Simulation summary

crystal	space group	method	remark	net moment [μB per atom]
lithium aluminium chloride	I-4	DFT (r2SCAN)	-	0.00
Rb3Li2I5	Pnma	DFT (r2SCAN)	-	0.00
Hf2VAu	R-3m	DFT (r2SCAN)	the magnetic order is undecided	0.20
Nb4WMo2Bi	Pmmm	DFT (r2SCAN)	-	0.00
K7BaFe8Se8S8	P-4m2	r2SCAN+rVV10	-	0.00
elemental tantalum	P6/mmm	DFT (r2SCAN)	-	0.00
Co4MnO8	P21/c	DFT (r2SCAN)	-	0.00
MgNiZrO4	P21/c	r2SCAN+U	-	0.00
CPN3	R-3m	r2SCAN+rVV10	-	0.00
Mg3SnO5	C2/m	DFT (r2SCAN)	-	0.00
ZnAlGeN3	Cc	DFT (r2SCAN)	-	0.00
Sr4PbTe4Se	R3m	HSE06+D3	-	0.00
Te2S5	P-1	r2SCAN+rVV10	-	0.00
Mn3IrCu2	C2/m	DFT (r2SCAN)	-	0.00
Cu8Bi	P-3	DFT (r2SCAN)	-	0.00
Cu4Ti3O8	P2/c	DFT (r2SCAN)	-	0.00